CuPt-ordered InGaSb2 was studied in PET-OMat-S (machine-learned potential), where its lowest q = 0 optical phonon frequency ν_opt (minus sign if imaginary) equals 30.54 cm^-1. IrNiGeSi (P21/m, monoclinic) was studied in PET-OMat-S (machine-learned potential), where its volume equals 14.3 Å^3/atom.